Calculated properties

Task: estimate the HSE06 result for BaMoS3 in #221.
Answer: bulk modulus 97 GPa

Task: estimate the PBEsol result for MoIrSi in #62.
Answer: Debye temperature ΘD from the average sound velocity 419.0 K

Q: What does r2SCAN give for orthorhombic AgAlO2 ((001) in-plane biaxial strain of +1%, no out-of-plane cell relaxation)?
A: The calculated Eg^dir is 1.445 eV.

Task: estimate the r2SCAN+rVV10 result for In2B4PSb5 in #156 ((0001) biaxial strain, ε = -1.5%).
Answer: relative change in the (0001) interplanar spacing 2.485 %

Q: What does HSE06 give for K2MgCl2I2 in I4/mmm (at 1.5 GPa)?
A: The lattice constant a is 4.954 Å, the unit-cell edge length c is 17.34 Å, the ρ is 3.333 g cm⁻³, the mean NN distance is 2.849 Å, the minimum first-shell coordination distance d_min of I is 2.896 Å and the distance from iodine to the furthest atom in its first coordination sphere is 2.896 Å.

Task: estimate the GFN1-xTB (tight binding) result for BP in #194 ((0001) biaxial strain, ε = +0.75%).
Answer: strain energy per atom 3.110 meV/atom and average of the two in-plane principal stresses (tension taken as positive) 3.823 GPa

Q: What does HSE06 give for TaAl5 in #155?
A: The calculated bandgap energy is 0.00 eV.

Q: What does rVV10 give for C8H4N2S2 in #14 (pressure: 4.5 GPa)?
A: The effective mass of electrons is 3.58 m0.

Q: What does PBEsol give for NbCoSi in #74?
A: The atomic volume is 12.7 Å3/atom.

Q: What does PBEsol give for RuIrCo in #156?
A: The lattice constant a is 2.665 Å, the unit-cell edge length c is 12.43 Å, the ρ is 15.29 g cm⁻³ and the mean NN distance is 2.556 Å.

Task: estimate the PBEsol result for Fe2TlTe3 in #63.
Answer: ρ 7.693 g cm⁻³, mean NN distance 2.630 Å, lattice constant a 9.803 Å, unit-cell edge length b 12.24 Å, unit-cell edge length c 5.029 Å and mean radius of the first coordination shell around the tellurium site 2.504 Å

Q: What does PBEsol give for Pb2AuO2I in #166?
A: The C13 is 47.51 GPa, the C33 is 93.29 GPa, the C44 is 4.09 GPa, the polycrystalline Poisson's ratio ν (Hill average) is 0.429, the longitudinal sound speed in the polycrystalline material is 2.723 km/s and the vt (polycrystal) is 0.963 km/s.

Task: estimate the LDA result for TiSn3S7Te in P3m1 (+2.4% uniaxial strain along [11-20], other dimensions held).
Answer: calculated bandgap energy 0.00 eV

Task: estimate the AM05 result for Ba2SrBr6 in #189.
Answer: effective mass of electrons 0.52 m0

Task: estimate the r2SCAN result for Au4CoSn2S7 in #5 (remark: not the ground state).
Answer: effective mass of electrons 1.78 m0

Q: What does PET-OMat-S (machine-learned potential) give for NbFe6Ge4Si2 in P6/mmm?
A: The shear modulus (VRH average) is 76.26 GPa, the VRH-averaged elastic modulus E is 194.3 GPa, the polycrystalline Poisson's ratio ν (Hill average) is 0.274, the longitudinal sound speed in the polycrystalline material is 5.659 km/s, the vt (polycrystal) is 3.156 km/s and the Debye temperature ΘD from the average sound velocity is 445.8 K.